First-principles data

According to HSE12, ScZrRuAu (P4mm) (remark: doubtful) has a Fermi velocity averaged over the Fermi surface of 5.986 10⁵ m/s.
At the DFT (LDA) level, cadmium diarsenide (I4₁22, No. 98) (-4.5% biaxial strain in the (110) plane) shows a lowest optical-branch frequency at the BZ center (negative for an imaginary mode) of 40.15 cm-1.